Calculated properties

r2SCAN+rVV10 gives glassy (SnO2)0.553(Ga2O3)0.147(ZnO)0.271(In2O3)0.029 (remark: a learned potential made the glass) a harmonic heat capacity at 500 K of 0.487 kJ/(kg K) and a harmonic heat capacity at 600 K of 0.503 kJ/(kg K).

r2SCAN+rVV10 gives glassy (Ta2O5)0.333(SiO2)0.573(TiO2)0.093 (remark: a learned potential made the glass) a harmonic heat capacity at 100 K of 0.156 kJ/(kg K), a harmonic heat capacity at 150 K of 0.234 kJ/(kg K), a harmonic heat capacity at 200 K of 0.296 kJ/(kg K), a harmonic heat capacity at 250 K of 0.346 kJ/(kg K), a harmonic heat capacity at 300 K of 0.385 kJ/(kg K) and a harmonic heat capacity at 400 K of 0.442 kJ/(kg K).

r2SCAN+rVV10 gives glassy Ga26Ge20Se54 (remark: a learned potential made the glass) a harmonic heat capacity at 500 K of 0.325 kJ/(kg K) and a harmonic heat capacity at 600 K of 0.327 kJ/(kg K).

r2SCAN+rVV10 gives amorphous Si58C42 at 2.481 g/cm³ (remark: a learned potential made the glass) a harmonic heat capacity at 100 K of 0.198 kJ/(kg K), a harmonic heat capacity at 150 K of 0.377 kJ/(kg K), a harmonic heat capacity at 200 K of 0.534 kJ/(kg K), a harmonic heat capacity at 250 K of 0.662 kJ/(kg K), a harmonic heat capacity at 300 K of 0.762 kJ/(kg K) and a harmonic heat capacity at 400 K of 0.898 kJ/(kg K).

r2SCAN+rVV10 gives glassy Si0.87Mg0.13O0.877N0.662 (remark: a learned potential made the glass) a harmonic heat capacity at 500 K of 0.976 kJ/(kg K) and a harmonic heat capacity at 600 K of 1.04 kJ/(kg K).

r2SCAN+rVV10 gives amorphous Al65Ca19Si16 oxynitride with 38% N (remark: a learned potential made the glass) a harmonic heat capacity at 500 K of 0.958 kJ/(kg K) and a harmonic heat capacity at 600 K of 1.01 kJ/(kg K).

r2SCAN+rVV10 gives glassy (Al2O3)0.299(HfO2)0.416(SiO2)0.286 (remark: a learned potential made the glass) a harmonic heat capacity at 500 K of 0.556 kJ/(kg K) and a harmonic heat capacity at 600 K of 0.584 kJ/(kg K).

r2SCAN+rVV10 gives glassy Si45Te55 (remark: a learned potential made the glass) a harmonic heat capacity at 100 K of 0.180 kJ/(kg K), a harmonic heat capacity at 150 K of 0.220 kJ/(kg K), a harmonic heat capacity at 200 K of 0.246 kJ/(kg K), a harmonic heat capacity at 250 K of 0.262 kJ/(kg K), a harmonic heat capacity at 300 K of 0.272 kJ/(kg K) and a harmonic heat capacity at 400 K of 0.284 kJ/(kg K).